Simulation summary

r²SCAN predicts that a neutral Ni-site vacancy in double perovskite Bi₂MnNiO₆ (P2₁/c) (40-atom cell) has an average outward relaxation of the first-neighbor shell around the defect of 0.114 angstrom and a maximum displacement of a host atom from its unrelaxed position of 0.299 angstrom. GGA-PBEsol gives a neutral Si-site vacancy (site 5 of 5) in Sn₂Si₅CGe₆ (P1) (28-atom cell) an average outward relaxation of the first-neighbor shell around the defect of -0.518 angstrom and a maximum displacement of a host atom from its unrelaxed position of 1.890 angstrom. r²SCAN gives a neutral W-site vacancy (site 3 of 8) in ordered W₀.₆₈₇₅Mo₀.₃₁₂₅ (Pm) (32-atom cell) an average outward relaxation of the first-neighbor shell around the defect of -0.022 angstrom and a maximum displacement of a host atom from its unrelaxed position of 0.028 angstrom. r²SCAN predicts that a neutral K-site vacancy (site 1 of 2) in K₃ZrNb₂O₉ (P-3m1) (30-atom cell) has an average outward relaxation of the first-neighbor shell around the defect of 0.016 angstrom and a maximum displacement of a host atom from its unrelaxed position of 0.082 angstrom. r²SCAN predicts that a neutral W-on-Ti antisite in HfWTi2O8 (C2/m) (36-atom cell) has an average outward relaxation of the first-neighbor shell around the defect of 0.013 angstrom and a maximum displacement of a host atom from its unrelaxed position of 0.055 angstrom. r²SCAN gives a neutral Pd-site vacancy (site 1 of 4) in Pd₁₃Tl₉ (P-3m1) (44-atom cell) an average outward relaxation of the first-neighbor shell around the defect of 0.000 angstrom and a maximum displacement of a host atom from its unrelaxed position of 0.048 angstrom. r²SCAN gives a neutral Li-site vacancy (next to 4 Li and 4 Sb) in Li₂PdSb (F-43m) (32-atom cell) an average outward relaxation of the first-neighbor shell around the defect of -0.136 angstrom and a maximum displacement of a host atom from its unrelaxed position of 0.215 angstrom. r²SCAN predicts that a neutral La antisite on the Mg site in MgLa₇ (Fm-3m) (32-atom cell) has an average outward relaxation of the first-neighbor shell around the defect of 0.075 angstrom and a maximum displacement of a host atom from its unrelaxed position of 0.075 angstrom. r²SCAN gives a neutral Pt antisite on the In site in Pt₃In (P6₃/mmc) (24-atom cell) an average outward relaxation of the first-neighbor shell around the defect of -0.028 angstrom and a maximum displacement of a host atom from its unrelaxed position of 0.054 angstrom. r²SCAN gives a neutral Zn antisite on the Mg site (site 1 of 2) in Mg₄CdZnO₆ (C2/m) (24-atom cell) an average outward relaxation of the first-neighbor shell around the defect of 0.021 angstrom and a maximum displacement of a host atom from its unrelaxed position of 0.029 angstrom. r²SCAN gives a neutral In-site vacancy in Ti₃InO (Cmcm) (30-atom cell) an average outward relaxation of the first-neighbor shell around the defect of -0.057 angstrom and a maximum displacement of a host atom from its unrelaxed position of 0.221 angstrom. r²SCAN predicts that a neutral P-site vacancy (site 5 of 5) in In₄Ga₂P₅As (Cm) (36-atom cell) has an average outward relaxation of the first-neighbor shell around the defect of -0.097 angstrom and a maximum displacement of a host atom from its unrelaxed position of 0.914 angstrom.